DFT results

When the reaction Ru(tmm)(CO)3 → Ru(tmm)(CO)2* + CO (Ru(tmm)(CO)3 = tricarbonyl(trimethylenemethane)ruthenium) at a full inhibitor layer of (dimethylamino)trimethylsilane (bound by SiMe3(NMe2) + H* → SiC3H9* + C2H7N; 3.1 per nm²), less one molecule per cell, on hydroxylated monoclinic HfO2(-111) slab with a terminal OH density of 2.3 nm⁻² and a bridging OH density of 2.3 nm⁻² (1.31 nm² cell, gas at 10 Pa) is calculated with transition-state theory on HSE06-D3(BJ)//r2SCAN+rVV10 (remark: not checked against measurements; the reference layer relaxed to a lower form; with estimated vibrations), the log10 of the rate constant of the reaction from the adsorbed state in s⁻¹ (250 °C) is -10.6.